{"compound": "Ca2ZrFeO6", "space_group": "Fm-3m", "system": "on the lattice of Sr2ZrFeO6", "method": "r2SCAN", "net magnetization [μB/atom]": 0.2}
{"compound": "Sr2HfZrO6", "space_group": "I4/m", "system": "-1.5% biaxial strain in the (001) plane", "method": "LDA", "effective mass of electrons [m₀]": 0.67}
{"compound": "La2CoSnO6", "space_group": "P4/mmm", "method": "PET-OMat-S (machine-learned potential)", "remark": "without LO-TO splitting", "ω_max(Γ) [cm⁻¹]": 768}
{"compound": "MoWSe2Te2", "space_group": "P3m1", "system": "-0.8% uniaxial strain along [1-100]", "method": "PBE+D3(BJ)", "mean atomic volume [Å³ per atom]": 22}